Simulation summary

Task: estimate the DFT-r2SCAN result for PtTi₂O₆ (Pbcn).
Answer: average volume per atom 10.4 Å³ per atom